DFT results

r2SCAN run on monoclinic hafnium(IV) oxide (P21/c), Sn(Hf)–Ca(Hf) pair finished: metastable (−1/−2) CTL above the VBM = 0.45 eV, metastable (−2/−3) CTL above the VBM = 4.43 eV